| Formula | Symmetry | Functional | States at the Fermi level [per eV per atom] |
|---|---|---|---|
| La2Rh5B4 | Fmmm | r²SCAN | 0.34 |
| Ca7Ag3N2 | Cmmm | r²SCAN | 0.57 |
| AuTaS2 | P63/mmc | r²SCAN | 0.090 |
| La7Zn3 | C2/m | r²SCAN | 0.97 |
| Pd<sub>4</sub>Pt<sub>5</sub>Sn<sub>4</sub> | No. 87 | r²SCAN | 0.40 |
| Sr<sub>2</sub>AuIn<sub>2</sub> | No. 38 | r²SCAN | 0.45 |
| Mg<sub>2</sub>In<sub>5</sub>Ga<sub>2</sub> | No. 2 | r²SCAN | 0.40 |
| Nb<sub>2</sub>WPd | No. 65 | r²SCAN | 0.54 |
| Ba<sub>6</sub>MgZn<sub>2</sub> | No. 71 | r²SCAN | 0.79 |
| Y<sub>3</sub>Pt<sub>8</sub>Cu | No. 160 | r²SCAN | 0.53 |
| V<sub>6</sub>ZnGa<sub>2</sub> | No. 2 | r²SCAN | 0.53 |
| NaPbIn<sub>2</sub>I<sub>6</sub> | No. 146 | r²SCAN+rVV10 | 0.33 |
| YMgGa | No. 189 | r²SCAN | 0.11 |
| Sr<sub>2</sub>Pd<sub>5</sub>In<sub>4</sub> | No. 69 | r²SCAN | 0.36 |
| Zr<sub>2</sub>V<sub>3</sub>Mo | No. 166 | r²SCAN | 1.23 |
| NbCo<sub>3</sub>Ga<sub>2</sub> | No. 123 | r²SCAN | 0.40 |
| Mg<sub>2</sub>RhSn | No. 194 | r²SCAN | 0.33 |
| Ti<sub>3</sub>SnN<sub>2</sub> | No. 194 | r²SCAN | 0.60 |
| tetragonal CePd2Ge2 | I4/mmm, no. 139 | r²SCAN | 0.57 |
| Sc5NiGa4 | P4/mmm | r²SCAN | 0.43 |
| La<sub>8</sub>CoNiRu<sub>2</sub> | No. 10 | r²SCAN | 0.71 |
| La<sub>2</sub>YPd<sub>9</sub> | No. 123 | r²SCAN | 0.24 |
| La<sub>8</sub>CoAg<sub>2</sub> | No. 12 | r²SCAN | 0.97 |
| HfNbAl<sub>2</sub> | No. 123 | r²SCAN | 0.49 |